DFT results

When initially bare 4H-SiC(11-20), after adsorbing 14.9 F per nm² (1.07 nm² cell) is calculated with r2SCAN+rVV10 (remark: a rebuilt layer, which a real surface needn't reach; from a provisional projection), the avg. ICOHP (Si–C back bonds, intact), before modification, surface Si binding 1 added F is -8.01 eV and the mean ICOHP of the intact Si–C back bonds after modification, for surface Si bonded to 1 added F is -7.37 eV.